Simulation summary

previously adsorbate-free (10-10) face of GaN loaded with 4.1 HBr per square nanometer, 0.99 nm² cell
functional: r2SCAN+rVV10
remark: from a provisional projection
mean Br-Ga ICOHP (added Br bonded to 1 Ga): -6.37 eV
mean Br-Ga bond order ICOBI (added Br bonded to 1 Ga): 0.89